First-principles data

DFT-r2SCAN run on NaCl-type scandium monosulphide, point defect B_S, 1 out of 16 finished: cell parameter a = 5.200 angstrom, ⟨d_NN⟩ (dopant site, 6-fold coordination) = 2.397 angstrom, per-atom volume change ΔV/V_0 = -0.551 %